DFT results

At the r2SCAN+rVV10 level, polar orthorhombic (Pca21) HfO2 with La on 12.5% of the cation sites and compensating vacancies on 3.12% of the O sites ((001) film at +2% biaxial strain, one quasi-random Hf28La4O62 cell) (remark: the polar phase is strongly distorted) shows a Z*(La), mean of 4.23 e, a Z*(Hf), mean of 5.15 e and a Z*(O), mean of -2.60 e.